the reaction 1/2 [RuCl4]2(g) + 4 HI(g) → Ru(s) + 2 I2(g) + 4 HCl(g) by rev-vdW-DF2 (remark: this method missed its lab check, putting depositions too far uphill) -> reaction energy (electronic) -1.34 eV, Gibbs free energy change at 200 °C for gaseous reactants and products each at 1 bar -2.14 eV, Gibbs free energy change at 300 °C for gaseous reactants and products each at 1 bar -2.31 eV, Gibbs free energy change at 400 °C for gaseous reactants and products each at 1 bar -2.49 eV